Q: What does r²SCAN give for OsNiSb4 (P21, #4)?
A: The V/N is 21.7 Å³/atom.

Q: What does r2SCAN+rVV10 give for CdAg2SiO4 (I-4, #82)?
A: The V/N is 13.1 Å³/atom.

Q: What does r2SCANh give for Y18Cu6TiSi5S42 (R3)?
A: The V/N is 20.1 Å³/atom.

Q: What does PBE0 give for Ba8Zn7TcC8O24F16 (P-6, #174)?
A: The V/N is 12.8 Å³/atom.